Calculated properties

When HfTi3O8 (Immm) is calculated with PBE+U+D3(BJ) (remark: doubtful: the cell and its end members may not have kept one structure), the energy relative to the composition-weighted average of TiO2 and HfO2 in their P42/mnm forms is 17.47 meV atom⁻¹.